At the PBEsol level, intermetallic Ag2In (Cmcm) shows an electron-phonon coupling constant λ of 0.296 and an electronic mean free path ℓ at 300 K of 17.93 nm.

According to HSE06, CuAgGa2Br8 (C2) (at 1.5 GPa) has a calculated band gap of 3.5 eV.

According to MACE-MPA-0 (machine-learned potential), intermetallic TiPt3In2 (P4/mmm) (remark: doubtful: it relaxed to a cell whose proportions differ from the given one's by over 8%) has a Hill shear modulus of 33.65 GPa, an isotropic Young's modulus in the Voigt–Reuss–Hill (VRH) scheme of 93.89 GPa, a C11 of 174.7 GPa, a C12 of 152.8 GPa, a C13 of 126.6 GPa and a C33 of 182.0 GPa.

At the PBEsol level, the copper cadmium chloride Cu2CdCl4 (P-42m) shows an enthalpy of formation of -0.7 eV per atom.

At the PET-MAD-S 1.6+D3(BJ) (machine-learned potential) level, the potassium indium hydride K2InH5 (P4/mmm) shows an atomic volume of 17 Å³/atom.

At the SevenNet-0 (machine-learned potential) level, NbTi2CN2 (Amm2) (remark: doubtful: the cell is unstable against strain in DFT) shows a bulk modulus K of 265 GPa.

At the HSE06 level, the titanium tin hydride Ti3SnH (Pm-3m) shows a calculated band gap of 0.0 eV.

According to HSE06, the tin mercury selenide SnHg4Se5 (I-4) (in the unit cell of SnCd4Se5) has a calculated lowest direct band-gap energy E_dir of 1.380 eV.